Simulation summary

compound	space group	theory	surface energy σ [J/m²]
Y4C4Te(012) slab	P-1, #2	r2SCAN+rVV10	1.05
AlPrO3(101) slab	I4/mcm, #140	r2SCAN	1.90